With PET-OMat-S (machine-learned potential), we obtain for ordered Hf₀.₇₅Zr₀.₂₅N (No. 221) a polycrystalline longitudinal sound velocity of 5.976 km s⁻¹, an aggregate shear-wave velocity VS of 3.333 km s⁻¹ and a Debye temperature ΘD from the average sound velocity of 485.8 K.
Calculations on MoH₂ (No. 225) with PET-MAD-S 1.6 (machine-learned potential) yield a shear modulus (VRH average) of 112.8 GPa, a polycrystalline Young's modulus (Hill) of 285.0 GPa, an elastic constant C11 of 356.5 GPa, an elastic constant C12 of 109.0 GPa, an elastic constant C13 of 135.9 GPa and an elastic constant C33 of 328.9 GPa.